Calculated properties

Lu3In2Ga7O18 in Cm | r²SCAN | mass density 6.87 g cm⁻³
K2SbO2(PO4) in Cmcm | r²SCAN | mass density 3.44 g cm⁻³ | crystal binding energy relative to isolated atoms 4.61 eV per atom [experiment: K2SbO2(PO4) (orthorhombic, Pnma): density = 3.5 g/cm³ (directly measured density)]
CuPSe in C2221 | r²SCAN | mass density 4.99 g cm⁻³ | formation energy with respect to competing phases 40 meV/atom | crystal binding energy relative to isolated atoms 3.42 eV per atom
intermetallic AuTl2 in I4/mcm, #140 | r²SCAN | mass density 13.10 g cm⁻³ | formation energy with respect to competing phases 23 meV/atom | crystal binding energy relative to isolated atoms 2.55 eV per atom | DOS at EF 0.34 per eV per atom
antiperovskite Ti3TlC | r²SCAN | mass density 7.83 g cm⁻³ | formation energy with respect to competing phases 15 meV/atom | crystal binding energy relative to isolated atoms 5.28 eV per atom | DOS at EF 0.58 per eV per atom
intermetallic MgHf2Mo in Fm-3m, #225 | GGA-PBEsol | mass density 10.51 g cm⁻³ | DOS at EF 1.04 per eV per atom
Rb4BaAs2Se in I4/mcm, #140 | r²SCAN+rVV10 | mass density 4.15 g cm⁻³ | crystal binding energy relative to isolated atoms 2.72 eV per atom
AgS in R3m | r²SCAN | mass density 4.71 g cm⁻³ | formation energy with respect to competing phases 83 meV/atom | crystal binding energy relative to isolated atoms 2.93 eV per atom
intermetallic Zr2Ga in P63/mmc, #194 | GGA-PBEsol | mass density 7.22 g cm⁻³ | DOS at EF 0.98 per eV per atom
Li5Mg3Pd5Ge5 (lithium magnesium palladium germanide) in R3m, #160 | GGA-PBEsol | mass density 6.03 g cm⁻³ | DOS at EF 0.34 per eV per atom
Cu2Be in P-3m1 | r²SCAN | mass density 7.27 g cm⁻³ | formation energy with respect to competing phases 70 meV/atom | crystal binding energy relative to isolated atoms 3.87 eV per atom | DOS at EF 0.29 per eV per atom
intermetallic Zr3Ir2PtGa3 in P-62m, #189 | r²SCAN | mass density 11.36 g cm⁻³ | crystal binding energy relative to isolated atoms 6.05 eV per atom | DOS at EF 0.523 per eV per atom
inverse perovskite Ti3InC | r²SCAN | mass density 5.93 g cm⁻³ | crystal binding energy relative to isolated atoms 5.46 eV per atom | DOS at EF 0.63 per eV per atom
BaGaSbO in Pmn21, #31 | r²SCAN | mass density 5.47 g cm⁻³ | formation energy with respect to competing phases -61 meV/atom | crystal binding energy relative to isolated atoms 4.23 eV per atom
YZrTaO6 (yttrium zirconium tantalum oxide) in Cc, #9 | r²SCAN | mass density 7.04 g cm⁻³ | formation energy with respect to competing phases 35 meV/atom | crystal binding energy relative to isolated atoms 7.46 eV per atom
Tl2PdCl4 (thallium palladium chloride) in P4/mmm, #123 | r²SCAN+rVV10 | mass density 5.26 g cm⁻³ | formation energy with respect to competing phases 11 meV/atom | crystal binding energy relative to isolated atoms 3.07 eV per atom